[r²SCAN shifted to the HSE06 gap] BiVO4 (Pnna): refractive index n (λ → ∞) = 2.43, clamped-ion dielectric permittivity ε(∞) = 5.92, index of refraction n for 589 nm light = 2.57, long-wavelength birefringence = 0.163, birefringence value (Δn) at λ = 589 nm = 0.202, V_d = 14; vs experiment: BiVO4 (phase not stated): refractive index 2.45 (single crystal, at 670 nm, mean refractive index)
[r²SCAN shifted to the HSE06 gap] NdCrS3 (Pnma): refractive index n (λ → ∞) = 3.06, clamped-ion dielectric permittivity ε(∞) = 9.38, index of refraction n for 589 nm light = 3.73, long-wavelength birefringence = 0.198, birefringence value (Δn) at λ = 589 nm = 0.456, direct absorption onset at α = 1 μm⁻¹ = 1.70 eV
[r²SCAN+U shifted to the HSE06 gap] CuMnPdO4 (Imma): refractive index n (λ → ∞) = 3.67, clamped-ion dielectric permittivity ε(∞) = 13.5, index of refraction n for 589 nm light = 3.75, long-wavelength birefringence = 0.646, birefringence value (Δn) at λ = 589 nm = 1.601, direct absorption onset at α = 1 μm⁻¹ = 1.18 eV
[r²SCAN shifted to the HSE06 gap] K2BeSi4O10 (P21/c): refractive index n (λ → ∞) = 1.52, clamped-ion dielectric permittivity ε(∞) = 2.32, index of refraction n for 589 nm light = 1.53, long-wavelength birefringence = 0.015, birefringence value (Δn) at λ = 589 nm = 0.016, V_d = 82
[r²SCAN+rVV10 shifted to the HSE06 gap] Cs2NbSeS2 (C2/m, monoclinic): refractive index n (λ → ∞) = 2.11, clamped-ion dielectric permittivity ε(∞) = 4.43, index of refraction n for 589 nm light = 2.30, long-wavelength birefringence = 0.231, birefringence value (Δn) at λ = 589 nm = 0.374, direct absorption onset at α = 1 μm⁻¹ = 2.09 eV
[r²SCAN shifted to the HSE06 gap] Ra2LuPuO6 (Fm-3m, cubic): refractive index n (λ → ∞) = 2.04, clamped-ion dielectric permittivity ε(∞) = 4.17, index of refraction n for 589 nm light = 2.09, V_d = 29, direct absorption onset at α = 1 μm⁻¹ = 3.04 eV, calculated absorption edge offset above E_g = 0.02 eV
[r²SCAN+rVV10 shifted to the HSE06 gap] CsScGe2Br8 (P-3, trigonal): refractive index n (λ → ∞) = 2.06, clamped-ion dielectric permittivity ε(∞) = 4.25, index of refraction n for 589 nm light = 2.16, long-wavelength birefringence = 0.065, birefringence value (Δn) at λ = 589 nm = 0.100, V_d = 14
[r²SCAN+U shifted to the HSE06 gap] RbBe2VF8 (R-3): refractive index n (λ → ∞) = 1.41, clamped-ion dielectric permittivity ε(∞) = 1.99, index of refraction n for 589 nm light = 1.42, long-wavelength birefringence = 0.001, birefringence value (Δn) at λ = 589 nm = 0.002, V_d = 86
[r²SCAN shifted to the HSE06 gap+SOC] Cs3CaPb2Cl9 (P-3m1, trigonal): refractive index n (λ → ∞) = 1.82, clamped-ion dielectric permittivity ε(∞) = 3.33, index of refraction n for 589 nm light = 1.89, long-wavelength birefringence = 0.001, birefringence value (Δn) at λ = 589 nm = 0.001, V_d = 16
[r²SCAN+U shifted to the HSE06 gap] FeTi(PO4)2 (P1, triclinic): refractive index n (λ → ∞) = 1.93, clamped-ion dielectric permittivity ε(∞) = 3.74, index of refraction n for 589 nm light = 1.91, long-wavelength birefringence = 0.174, birefringence value (Δn) at λ = 589 nm = 0.016, direct absorption onset at α = 1 μm⁻¹ = 0.99 eV
[r²SCAN+U shifted to the HSE06 gap] Mg30CoTiO32 (P4/mmm, tetragonal): refractive index n (λ → ∞) = 1.75, clamped-ion dielectric permittivity ε(∞) = 3.08, index of refraction n for 589 nm light = 1.79, long-wavelength birefringence = 0.052, birefringence value (Δn) at λ = 589 nm = 0.097, direct absorption onset at α = 1 μm⁻¹ = 2.79 eV
[r²SCAN shifted to the HSE06 gap] NaPbBrF2 (P4mm, tetragonal): refractive index n (λ → ∞) = 1.78, clamped-ion dielectric permittivity ε(∞) = 3.18, index of refraction n for 589 nm light = 1.83, long-wavelength birefringence = 0.101, birefringence value (Δn) at λ = 589 nm = 0.118, V_d = 25